amorphous oxide of In and Zn in the atomic ratio 1:1, O atom (bonded to 2 In and 2 Zn at 1.97 to 2.28 Å) (the higher in coupling of 2 such), quenched structure 1, no defects by r2SCAN with semicore states (remark: such values missed their lab check; a learned potential made the glass) -> C_Q (e²qQ/h) of ¹⁷O 2.60 MHz
amorphous In-Ga-Zn oxide (In:Ga:Zn = 1:1:4), O atom (bonded to 1 In, 1 Ga and 2 Zn; 3.34 Å from the defect) at interstitial H (charge +1; as a hydroxyl; nearest metals Ga at 2.4 Å, Zn at 2.6 Å, In at 2.6 Å, Ga at 3.1 Å and Ga at 3.5 Å) by HSE06 on r2SCAN geometries (remark: such values missed their lab check; a learned potential made the glass; the sign means little, as η is near 1) -> C_Q (e²qQ/h) of ¹⁷O 1.88 MHz
amorphous oxide of Ga and Zn in the atomic ratio 2:1, O atom (bonded to 2 Ga and 1 Zn; 3.07 Å from the defect) at interstitial H (charge -1; as a hydroxyl; nearest metals Zn at 2.6 Å, Zn at 2.6 Å, Zn at 2.6 Å, Zn at 2.7 Å and Zn at 2.7 Å) by LAK on r2SCAN geometries (remark: such values missed their lab check; a learned potential made the glass; metals trap two of the electrons, and in HSE06 such forms are almost never as stable as charge +1; includes a lasting rearrangement of the glass) -> C_Q (e²qQ/h) of ¹⁷O 4.99 MHz
am-InGaZnO4, O atom (bonded to 2 In and 1 Ga; to 3 In and 1 Ga without the defect; 2.63 Å from the defect) at an O vacancy holding one H (charge +1; as H on metal; the missing O was bonded to 1 In, 2 Ga and 1 Zn; nearest metals Ga at 1.8 Å, Zn at 2.1 Å, In at 2.3 Å, Ga at 2.3 Å and Ga at 3.4 Å) by HSE06 on r2SCAN geometries (remark: such values missed their lab check; a learned potential made the glass; the sign means little, as η is near 1) -> C_Q (e²qQ/h) of ¹⁷O 5.08 MHz
amorphous In-Zn oxide (In:Zn = 5:1), O atom (bonded to 4 In at 2.15 to 2.26 Å), defect-free, quenched sample 2 by LAK on r2SCAN geometries (remark: such values missed their lab check; a learned potential made the glass; the sign means little, as η is near 1) -> C_Q (e²qQ/h) of ¹⁷O -1.67 MHz
a-InGaZnO (In:Ga:Zn = 1:3:6), O atom (bonded to 1 Ga and 3 Zn at 1.83 to 2.48 Å), quenched structure 1, no defects by HSE06 on r2SCAN geometries (remark: such values missed their lab check; a learned potential made the glass) -> C_Q (e²qQ/h) of ¹⁷O 3.92 MHz
amorphous In-Zn oxide (In:Zn = 1:3), O atom (bonded to 1 In and 3 Zn; to 4 Zn without the defect; 2.29 Å from the defect) at an O vacancy (charge 0; the missing O was bonded to 1 In and 3 Zn; nearest metals Zn at 1.8 Å, Zn at 1.8 Å, Zn at 1.8 Å, In at 2.2 Å and Zn at 3.1 Å) by LAK on r2SCAN geometries (remark: such values missed their lab check; a learned potential made the glass; includes a lasting rearrangement of the glass) -> C_Q (e²qQ/h) of ¹⁷O 1.72 MHz
a-InGaZnO (In:Ga:Zn = 2:1:2), O atom (bonded to 1 In, 1 Ga and 1 Zn; 2.68 Å from the defect) at an O vacancy holding one H (charge +1; as H on metal; the missing O was bonded to 3 In and 1 Zn; nearest metals Zn at 1.8 Å, In at 2.2 Å, In at 2.4 Å, In at 2.6 Å and In at 3.2 Å) by r2SCAN (remark: such values missed their lab check; a learned potential made the glass) -> C_Q (e²qQ/h) of ¹⁷O 4.99 MHz, quadrupolar asymmetry parameter η_Q 0.37
a-InGaZnO (In:Ga:Zn = 4:2:3), O atom (bonded to 3 In and 1 Zn at 1.99 to 2.28 Å), quenched structure 4, no defects by HSE06 on r2SCAN geometries (remark: such values missed their lab check; a learned potential made the glass) -> C_Q (e²qQ/h) of ¹⁷O 2.20 MHz
amorphous oxide of In and Ga in the atomic ratio 1:1, O atom (bonded to 3 Ga; 3.22 Å from the defect) at an O vacancy (charge +2; the missing O was bonded to 2 In and 1 Ga; nearest metals In at 2.1 Å, In at 2.7 Å, Ga at 3.0 Å, Ga at 3.1 Å and Ga at 3.2 Å) by r2SCAN (remark: such values missed their lab check; a learned potential made the glass; includes a lasting rearrangement of the glass) -> C_Q (e²qQ/h) of ¹⁷O 6.27 MHz, quadrupolar asymmetry parameter η_Q 0.39
a-InGaZnO (In:Ga:Zn = 2:1:1), O atom (bonded to 1 In and 2 Ga; 2.82 Å from the defect) at an O vacancy holding two H (charge 0; as two H on metals; the missing O was bonded to 3 In and 1 Zn; nearest metals In at 2.0 Å, In at 2.2 Å, In at 2.3 Å, Zn at 3.1 Å and Ga at 3.6 Å) by LAK on r2SCAN geometries (remark: such values missed their lab check; a learned potential made the glass) -> C_Q (e²qQ/h) of ¹⁷O 4.33 MHz
a-InGaZnO (In:Ga:Zn = 2:2:1), O atom (bonded to 2 In, 1 Ga and 1 Zn; to 1 In, 1 Ga and 2 Zn without the defect; 3.22 Å from the defect) at interstitial H (charge +1; as a hydroxyl; nearest metals In at 2.5 Å, In at 2.7 Å, In at 2.7 Å, In at 2.7 Å and Zn at 2.7 Å) by HSE06 on r2SCAN geometries (remark: such values missed their lab check; a learned potential made the glass; includes a lasting rearrangement of the glass) -> C_Q (e²qQ/h) of ¹⁷O -3.29 MHz
am-Ga2O3, O atom (bonded to 3 Ga at 1.82 to 1.85 Å), quenched structure 1, no defects by r2SCAN with semicore states (remark: such values missed their lab check; a learned potential made the glass) -> C_Q (e²qQ/h) of ¹⁷O 6.05 MHz
a-InGaZnO (In:Ga:Zn = 1:1:2), O atom (bonded to 2 In, 1 Ga and 1 Zn; 2.63 Å from the defect) at an O vacancy (charge +2; the missing O was bonded to 1 In, 1 Ga and 2 Zn; nearest metals Zn at 1.7 Å, In at 2.3 Å, Ga at 2.5 Å, Zn at 3.1 Å and Zn at 3.3 Å) by r2SCAN (remark: such values missed their lab check; a learned potential made the glass; includes a lasting rearrangement of the glass) -> C_Q (e²qQ/h) of ¹⁷O 4.26 MHz, quadrupolar asymmetry parameter η_Q 0.35
a-InGaZnO (In:Ga:Zn = 3:2:1), O atom (bonded to 3 In; to 4 In without the defect; 3.74 Å from the defect) at an O vacancy holding one H (charge -1; as H on metal; the missing O was bonded to 2 In and 2 Ga; nearest metals Ga at 2.0 Å, In at 2.1 Å, In at 2.2 Å, Ga at 2.2 Å and In at 3.5 Å) by HSE06 on r2SCAN geometries (remark: such values missed their lab check; a learned potential made the glass; metals trap two of the electrons, and in HSE06 such forms are almost never as stable as charge +1) -> C_Q (e²qQ/h) of ¹⁷O 4.85 MHz
a-InGaZnO (In:Ga:Zn = 10:1:1), O atom (bonded to 3 In and 1 Zn; 3.10 Å from the defect) at an O vacancy holding one H (charge -1; as H on metal; the missing O was bonded to 3 In; nearest metals Ga at 1.6 Å, In at 2.1 Å, In at 2.1 Å, In at 2.2 Å and In at 3.9 Å) by r2SCAN (remark: such values missed their lab check; a learned potential made the glass; it may ionize in a larger cell; metals trap two of the electrons, and in HSE06 such forms are almost never as stable as charge +1) -> C_Q (e²qQ/h) of ¹⁷O 2.37 MHz, quadrupolar asymmetry parameter η_Q 0.78